Computed values

We ran r2SCAN meta-GGA on Mg4Zn3 (P6/mmm) and found that its small-sphere absorption in water over the 400–700 nm range is 6.1 μm²/μm³ and its small-sphere absorption in water over the 700–1350 nm range is 1.7 μm²/μm³. We ran r2SCAN meta-GGA on P1 Pd2 Pt1 (Pnma, #62) and found that its density of states at the Fermi level with spin-orbit coupling is 0.36 per eV per atom. When ZnInAlSe4 (I-4) is calculated with r2SCAN+rVV10 shifted to the HSE06 gap, the long-wavelength refractive index is 2.49, the ε∞ is 6.19, the 589 nm refractive index is 2.68, the birefringence Δn at long wavelengths is 0.002, the Δn at 589 nm is 0.001 and the direct absorption onset at α = 1 μm⁻¹ is 2.50 eV. We ran r2SCAN meta-GGA on Ho1 Ni2 Si2 (I4/mmm, #139) and found that its 11 component of the elastic stiffness tensor in Voigt notation is 255 GPa, its 12 component of the elastic stiffness tensor in Voigt notation is 76.9 GPa, its 13 component of the elastic stiffness tensor in Voigt notation is 110 GPa, its 33 component of the elastic stiffness tensor in Voigt notation is 245 GPa, its 44 component of the elastic stiffness tensor in Voigt notation is 91.5 GPa and its 66 component of the elastic stiffness tensor in Voigt notation is 60.6 GPa. When N2 O1 Ti2 (P1, #1) is calculated with r2SCAN meta-GGA, the electron density-of-states effective mass is 0.95 m₀, the conduction-band effective DOS at room temperature is 2.3e+19 cm^-3, the ΔE to next CB is 0.65 eV, the hole effective mass mp* is 1.5 m₀, the valence band DOS mass is 2.1 m₀ and the effective density of states in the valence band at room temperature is 7.9e+19 cm^-3. We ran r2SCAN meta-GGA on Au2 In1 La8 (C2/m, #12) and found that its density of states at the Fermi level with spin-orbit coupling is 0.83 per eV per atom. When Pt1 Rh1 W1 (I4mm, #107) is calculated with r2SCAN meta-GGA, the W 5d PDOS per atom integrated over occupied states is 4.9, the occupied W 5d band center relative to the Fermi level is -3.37 eV, the Rh 4d PDOS per atom integrated over occupied states is 8.2, the occupied Rh 4d band center relative to the Fermi level is -2.97 eV, the Pt 5d PDOS per atom integrated over occupied states is 8.8 and the occupied Pt 5d band center relative to the Fermi level is -4.09 eV. When Al1 In1 O3 (P63/mmc, #194) is calculated with r2SCAN meta-GGA, the O 2p PDOS per atom integrated over occupied states is 5.1 and the band center ε_2p − E_VBM of occupied O states is -2.59 eV. We ran r2SCAN+rVV10 on Ca1 In2 Te4 Y1 (P2/m, #10) and found that its Bader partial charge averaged over Ca sites is 1.45 e, its Bader partial charge averaged over Y sites is 1.82 e, its Bader partial charge averaged over In sites is 0.65 e and its Bader partial charge averaged over Te sites is -1.14 e. We ran r2SCAN+U on FeGa2(PO4)3 (C2) and found that its total magnetic moment per atom is 0.0 μ_B/atom. We ran r2SCAN meta-GGA on VCrP (Ima2) and found that its resistivity–mean free path product along the worst axis is 39.2 ×10⁻¹⁶ Ω m² and its charge-current spin polarization Pj is -13 %. We ran r2SCAN meta-GGA on Ba5Ir2 (C2/c) and found that its resistivity–mean free path product along the worst axis is 57.2 ×10⁻¹⁶ Ω m². When Ag2 F8 Ni3 (C2/m, #12) is calculated with r2SCAN+U, the 46 component of the elastic stiffness tensor in Voigt notation is 0.1 GPa. We ran r2SCAN meta-GGA on Zr3Rh2PtZn3 (P-62m) and found that its bulk modulus B is 155 GPa. When Au1 Ba1 Ga2 Sn1 (I4mm, #107) is calculated with r2SCAN meta-GGA, the real part of the dielectric function at 633 nm is -0.19 and the imaginary part of the dielectric function at 633 nm is 20. We ran r2SCAN meta-GGA on Cu5 Ni5 Zn2 (C2/m, #12) and found that its unscreened plasma energy of the conduction electrons is 4.70 eV, its smallest principal value of unscreened ħω_p is 3.75 eV, its lowest plasmon energy ħω_pl is 10.82 eV, its plasmonic quality factor −ε1/ε2 at 633 nm is 0.44, its absorptance averaged over the solar spectrum in the opaque limit is 34 % and its luminous transmittance T_lum for a 10 nm thin film is 25 %. We ran GW (G₀W₀@r2SCAN) on Sr3Al4O9 (P-1) and found that its calculated minimum direct band gap is 6.88 eV, its spectral weight of the quasiparticle peak at the VBM is 0.79, its quasiparticle renormalization factor Z at the CBM is 0.87, its calculated band gap including spin-orbit coupling is 6.74 eV and its calculated smallest same-k valence-to-conduction gap with SOC is 6.88 eV. When Ca1 Rh2 Zn9 (I41/amd, #141) is calculated with r2SCAN meta-GGA, the Rh 4d PDOS per atom integrated over occupied states is 8.9, the occupied Rh 4d band center relative to the Fermi level is -2.43 eV, the Zn 3d PDOS per atom integrated over occupied states is 10 and the occupied Zn 3d band center relative to the Fermi level is -7.57 eV. When C34H18O20Sr5 (P-1) is calculated with r2SCAN+rVV10, the Pugh's ductility index (B/G) is 1.80, the longitudinal wave speed cL is 4.27 km s⁻¹, the vt is 2.41 km s⁻¹, the mean acoustic wave velocity is 2.69 km s⁻¹, the characteristic Debye temperature Θ is 360 K and the glass limit of κ_lat is 1.0 W/mK. When Ga4 Pd3 Y1 (P4/mmm, #123) is calculated with r2SCAN meta-GGA, the hyperbolic bandwidth is 0.00 eV and the mean imaginary part of the interband dielectric function from 800 to 2500 nm is 35. When Ni3 Pt2 (I4/mmm, #139) is calculated with r2SCAN meta-GGA, the average volume per atom is 13 Å³ per atom. When YPd2Al2 (P4/nmm) is calculated with r2SCAN meta-GGA, the R at λ = 450 nm is 45 %, the R at λ = 550 nm is 60 %, the R at λ = 633 nm is 73 % and the R at λ = 650 nm is 74 %. We ran r2SCAN meta-GGA on Cu1 H4 Li3 (Pmn21, #31) and found that its Cu 3d PDOS per atom integrated over occupied states is 9.8, its band center ε_3d − E_VBM of occupied Cu states is -1.92 eV, its H 1s PDOS per atom integrated over occupied states is 1.5 and its band center ε_1s − E_VBM of occupied H states is -3.77 eV. We ran r2SCAN+rVV10 on C16H8F2N2O2 (P21/c, #14) and found that its energy separation ΔE to the next valence band is 0.00 eV.